Q: What does PBEsol + Landauer transport give for the bcc Mo Σ5 (310)[001] symmetrical tilt grain boundary containing Cl (Mo-site substitution, solute areal density 1.27 nm⁻²) (remark: the same calculation in r2SCAN missed its lab check on pure metals' clean boundaries; may not be converged)?
A: The additional specific resistance due to the solute is 0.184 fΩ m², the RA product is 0.822 fΩ m², the 1 − T̄ (T̄ = mean electron transmission probability) is 51.0 % and the conductance per area from the Landauer formula is 0.6204 ×10¹⁵ S/m².

Task: estimate the r2SCAN + Landauer transport result for Si at the (10-12)[1-210] symmetric tilt grain boundary in hcp Ru (substituting for Ru, 5.84 solute atoms per nm²) (remark: this method missed its lab check on pure metals' clean boundaries; may not be converged).
Answer: additional specific resistance due to the solute 0.022 fΩ m², RA product 0.566 fΩ m², 1 − T̄ (T̄ = mean electron transmission probability) 49.7 % and conductance per area from the Landauer formula 0.8773 ×10¹⁵ S/m²